{"compound": "triclinic KPr(SO4)2", "space_group": "P-1", "system": "at 300 K", "method": "r2SCAN", "frequency below which heat is carried in 100 nm grains (50%) [cm-1]": 53, "frequency below which heat is carried in 100 nm grains (90%) [cm-1]": 186}
{"compound": "orthorhombic calcium hydrogen difluoride (Ca(HF2)2)", "space_group": "Fddd", "method": "r2SCAN", "isochoric specific heat at 298 K [J/(g K)]": 0.943}
{"compound": "tetragonal CaCu2O2", "space_group": "I41/amd", "method": "r2SCAN", "strongest infrared line [cm-1]": 613, "strongest infrared line's intensity [km/mol]": 647, "total infrared intensity [km/mol]": 2193, "highest polar longitudinal frequency [cm-1]": 686}
{"compound": "orthorhombic BaP10", "space_group": "Cmc21", "system": "at 300 K", "method": "r2SCAN", "frequency below which heat is carried (50%) [cm-1]": 85, "frequency below which heat is carried (90%) [cm-1]": 207}
{"compound": "CrN", "space_group": "I41md", "method": "r2SCAN", "net moment [μB/atom]": 0.00}
{"compound": "trigonal Rb2LiCoH6", "space_group": "P-3m1", "system": "at 300 K", "method": "r2SCAN", "lattice thermal conductivity (a) [W/(m K)]": 2.8, "lattice thermal conductivity (b) [W/(m K)]": 2.8, "lattice thermal conductivity (c) [W/(m K)]": 6.5}
{"compound": "LaYO2(O2)", "space_group": "Cm", "method": "r2SCAN", "energy above hull [meV/atom]": 28, "cohesive energy [eV/atom]": 6.39, "density [g/cm³]": 5.71}
{"compound": "monoclinic HfTiSe4", "space_group": "P2/m", "system": "electron transport", "method": "r²SCAN with spin–orbit coupling", "remark": "The undoped crystal's own electrons and holes change the coefficient by 10 μV/K or more up to 10²⁰ per cm³ at 300 K, up to 10²⁰ at 600 K and up to 10²¹ at 900 K, and the second set's often at heavier doping and lower temperature too. Those values, of which some even have their sign reversed, hang on the overlap, and on giving electrons and holes the same relaxation time. r2SCAN can close a real gap. HSE06 gives these bands a gap of 0.27 eV", "highest power factor over relaxation time (with a coefficient of at least 100 microvolt per K, 300 K) [×10¹⁰ W/(m K² s)]": 21}